Calculated properties

transition-state theory on PBEsol with r2SCAN+rVV10's prefactor predicts that the Mo monomer on Cu(111) with a quarter of the first-layer atoms replaced by Ni (remark: not checked against measurements; the added element's arrangement is assumed) has a Γ_hop per path in the easiest direction at 25 °C of 1000 s⁻¹, a Γ_hop per path in the easiest direction at 100 °C of 69000 s⁻¹, a Γ_hop per path in the easiest direction at 250 °C of 8.4e+06 s⁻¹ and a Γ_hop per path in the easiest direction at 400 °C of 1.2e+08 s⁻¹.